Calculated properties

| Crystal | Symmetry | Functional | Electron drift velocity under an applied field of 100 kV/cm [10⁷ cm/s] |
|---|---|---|---|
| BeLiP | P6₃mc | ensemble Monte Carlo (on r²SCAN's valleys corrected by HSE06) | 0.82 |